Crystal & Space group & Functional & Result \\
\hline
Bi4MgRh6 & P-6m2 & r2SCAN meta-GGA & plasma frequency 2.66 eV; RMS Fermi velocity 3.02 ×10⁵ m/s; product of resistivity and mean free path 23.1 ×10⁻¹⁶ Ω m²; min. plasma freq. 2.57 eV; max. plasma freq. 2.84 eV; ρ0λ along the best axis 20.6 ×10⁻¹⁶ Ω m² \\
PdPt4Zr & Cmcm & r2SCAN meta-GGA & plasma frequency 3.96 eV; RMS Fermi velocity 4.10 ×10⁵ m/s; product of resistivity and mean free path 14.1 ×10⁻¹⁶ Ω m²; min. plasma freq. 3.49 eV; max. plasma freq. 4.32 eV; ρ0λ along the best axis 12.0 ×10⁻¹⁶ Ω m² \\
NNi2RhZn & P4/mmm & r2SCAN meta-GGA & plasma frequency 4.41 eV; RMS Fermi velocity 3.36 ×10⁵ m/s; product of resistivity and mean free path 9.03 ×10⁻¹⁶ Ω m²; min. plasma freq. 4.19 eV; max. plasma freq. 4.83 eV; ρ0λ along the best axis 7.68 ×10⁻¹⁶ Ω m² \\
AgPtSr3 & Cmmm & r2SCAN meta-GGA & plasma frequency 1.86 eV; RMS Fermi velocity 4.31 ×10⁵ m/s; product of resistivity and mean free path 64.4 ×10⁻¹⁶ Ω m²; min. plasma freq. 1.66 eV; max. plasma freq. 2.00 eV; ρ0λ along the best axis 56.7 ×10⁻¹⁶ Ω m² \\
Cd4KSb3 & R-3m & r2SCAN+rVV10 & plasma frequency 0.52 eV; RMS Fermi velocity 3.60 ×10⁵ m/s; product of resistivity and mean free path 807 ×10⁻¹⁶ Ω m²; min. plasma freq. 0.17 eV; max. plasma freq. 0.63 eV; ρ0λ along the best axis 586 ×10⁻¹⁶ Ω m² \\
Hf5ZrC4 & C2/m & r2SCAN meta-GGA & plasma frequency 2.67 eV; RMS Fermi velocity 2.47 ×10⁵ m/s; product of resistivity and mean free path 21.8 ×10⁻¹⁶ Ω m²; min. plasma freq. 1.92 eV; max. plasma freq. 3.60 eV; ρ0λ along the best axis 13.2 ×10⁻¹⁶ Ω m² \\
AgAl3In4Sr2 & P-4m2 & r2SCAN meta-GGA & plasma frequency 4.17 eV; RMS Fermi velocity 7.53 ×10⁵ m/s; product of resistivity and mean free path 22.6 ×10⁻¹⁶ Ω m²; min. plasma freq. 2.21 eV; max. plasma freq. 4.86 eV; ρ0λ along the best axis 17.1 ×10⁻¹⁶ Ω m² \\
Au2SbSc5 & I4/mcm & r2SCAN meta-GGA & plasma frequency 1.92 eV; RMS Fermi velocity 1.84 ×10⁵ m/s; product of resistivity and mean free path 27.7 ×10⁻¹⁶ Ω m²; min. plasma freq. 1.61 eV; max. plasma freq. 2.43 eV; ρ0λ along the best axis 19.7 ×10⁻¹⁶ Ω m² \\
NbOZr3 & Pm-3m & r2SCAN meta-GGA & plasma frequency 4.71 eV; RMS Fermi velocity 5.35 ×10⁵ m/s; product of resistivity and mean free path 12.3 ×10⁻¹⁶ Ω m² \\
Cu15Au4Ge & P4/mmm & r2SCAN meta-GGA & plasma frequency 6.98 eV; RMS Fermi velocity 8.91 ×10⁵ m/s; product of resistivity and mean free path 9.60 ×10⁻¹⁶ Ω m²; min. plasma freq. 6.55 eV; max. plasma freq. 7.18 eV; ρ0λ along the best axis 9.02 ×10⁻¹⁶ Ω m² \\
FeMnSi & Pnma & r2SCAN meta-GGA & plasma frequency 3.17 eV; RMS Fermi velocity 4.15 ×10⁵ m/s; product of resistivity and mean free path 23.5 ×10⁻¹⁶ Ω m²; min. plasma freq. 2.85 eV; max. plasma freq. 3.54 eV; ρ0λ along the best axis 20.8 ×10⁻¹⁶ Ω m² \\
Au6GaZn & P-1 & r2SCAN meta-GGA & plasma frequency 6.69 eV; RMS Fermi velocity 10.9 ×10⁵ m/s; product of resistivity and mean free path 12.5 ×10⁻¹⁶ Ω m²; min. plasma freq. 6.26 eV; max. plasma freq. 6.93 eV; ρ0λ along the best axis 11.9 ×10⁻¹⁶ Ω m² \\